{"formula": "conversion of cyclo[C(CH3)N(CH3)SiN(CH3)]* into SiN(C(CH3)(NCH3))(CH3)* on nickel(111)", "xc": "harmonic transition-state theory on r²SCAN+rVV10//rev-vdW-DF2", "remark": "the same calculation in rev-vdW-DF2 missed its lab check on barriers", "log10 of the forward rate constant in s⁻¹ (200 °C)": 8.8, "log10 of the forward rate constant in s⁻¹ (300 °C)": 9.6, "log10 of the forward rate constant in s⁻¹ (400 °C)": 10.1, "log10 of the backward rate constant in s⁻¹ (300 °C)": 6.4}
{"formula": "cubic scandium sesquioxide", "sg": "Ia-3, cubic", "case": "complex of a magnesium dopant on a scandium site and a nitrogen dopant on an oxygen site, in its lowest form at each charge", "xc": "hybrid DFT (HSE06)", "remark": "the supercell may bias an open shell's anisotropy; not checked against measurements", "change in formation energy at a hydrostatic volume change of -1.5% (charge +2, Fermi level at the valence band top) [meV]": 90, "change in formation energy at a hydrostatic volume change of +1.5% (charge +2, Fermi level at the valence band top) [meV]": -97, "change in formation energy at -2% biaxial strain in the (001) plane in the most favourable orientation (charge +2, Fermi level at the valence band top) [meV]": 109, "change in formation energy at +2% biaxial strain in the (001) plane in the most favourable orientation (charge +2, Fermi level at the valence band top) [meV]": -55, "change in formation energy at -1% strain under uniaxial stress along [110] in the most favourable orientation (charge +2, Fermi level at the valence band top) [meV]": -13, "change in formation energy at +1% strain under uniaxial stress along [110] in the most favourable orientation (charge +2, Fermi level at the valence band top) [meV]": -18}
{"formula": "lanthanum in place of an tungsten atom in amorphous W2C", "case": "mean over sites", "xc": "DFT (r2SCAN)", "remark": "not checked against measurements; a learned potential made the glass; some hops end in hardly any well; some hops differ from the host atom's; only 1 site gave a value; sites were chosen for an easy hop of the host's atom", "activation energy of the vacancy hop relative to W's own (barrier difference less binding) [eV]": -1.94}
{"formula": "Si2H6* dissociation to 2 SiH3* on Mo(110) pre-covered with 7.1 F atoms/nm²", "case": "1.12 nm² cell", "xc": "RPBE//rev-vdW-DF2", "remark": "the layer rearranges into a higher form than its reference, and a lower one may exist; no saddle, and the path may rise further; the top lies below the separated reactants or products", "energy of the proposed path's top relative to the gas-phase reactant [eV]": -1.83}